First-principles data

- aluminum impurity diffusion along the Σ7 [-111](321) STGB of FCC iridium: DFT (PBEsol) (remark: the same calculation in r2SCAN missed its lab check) Em(Al_Ir–V_Ir) along [-111] 1.44 eV, Em(Al_Ir–V_Ir) along [1-45] 1.63 eV, Em of the Al interstitial/interstitialcy along [-111] 2.47 eV, Em of the Al interstitial/interstitialcy along [1-45] 2.85 eV